Simulation summary

## Ca2PN3(001) slab (Cmce, No. 64), film thickness 11.2 Å
r2SCAN results
ionization energy: 4.24 eV

## NaIBr3(001) slab (P-1, No. 2), film thickness 16.1 Å
N12-SX results
ionization energy: 7.12 eV

## In2Cs2As2O(110) slab (C2/m, No. 12), film thickness 12.1 Å
PBEsol results
ionization energy: 3.38 eV

## AlRbSbH(11-20) slab (R3m, No. 160), film thickness 13.1 Å
r2SCAN results
ionization energy: 3.84 eV

## Mo2SSe2Te, P substituting for Se (site 2 of 2) in a sheet, 1 in 12
PBEsol results
remark: doubtful
ionization energy: 4.86 eV

## Ca3N2(100) slab (C2/m, No. 12), film thickness 4.9 Å
r2SCAN results
ionization energy: 2.55 eV

## CsBr3(010) slab (Pnma, No. 62), film thickness 13.1 Å
HSE06 results
ionization energy: 6.89 eV

## Al2MgGeO6(100) slab (C2/c, No. 15), film thickness 7.9 Å
HSE06 results
ionization energy: 8.53 eV

## HfGeO4(101) slab (I41/a, No. 88), film thickness 13.2 Å
PBEsol results
ionization energy: 6.25 eV

## BaS2 (C2/c), (010) surface, 4.7 Å film
HSE06@PBE results
ionization energy: 5.86 eV

## InScS2, (11-20) slab, ca. 7 Å thick, in the ordered crystal's own setting, outermost S sites occupied by Te
LDA results
ionization energy: 4.92 eV

## BeAg2SnS4 (I-4), (100) surface, 5.6 Å film
HSE06 results
ionization energy: 6.14 eV